r2SCAN predicts that trigonal Zn₄Au₃Rb₃ in P-3m1 (elements: Au and Zn) has a lowest Au–Zn antisite pair formation energy of 0.42 eV.